Simulation summary

crystal, symmetry, theory, average plasma frequency [eV]
CuNiSc, Cmcm, "r²SCAN, from the Fermi surface", 4.21
As₂Hf₃, Pnma, "r²SCAN, from the Fermi surface", 2.22
Hf₃LiS₆, P-3m1, "r²SCAN+rVV10, from the Fermi surface", 2.74
Ca2AuZn3, Cm, "r²SCAN, from the Fermi surface", 4.35